PBEsol run on HfZrW2N4O4 in Cm finished: ΔE_mix vs. C2/m ZrWN2O2 and C2/m HfWN2O2 = 0.553 meV atom⁻¹